{"compound": "Mg2NF", "space_group": "I41/amd, tetragonal", "method": "DFT (PBE)", "magnetic moment per atom [μB/atom]": 0.00}
{"compound": "Li2CuPO4", "space_group": "I-42m, tetragonal", "method": "r2SCANh", "volume per atom [Å³/atom]": 9.9}
{"compound": "La4Ti3O12", "space_group": "R-3, rhombohedral", "method": "DFT (PBE)", "modulus of rigidity (G) [GPa]": 67, "E-modulus [GPa]": 175}
{"compound": "half-Heusler MgPtSb", "method": "DFT (r2SCAN)", "modulus of rigidity (G) [GPa]": 38, "E-modulus [GPa]": 102}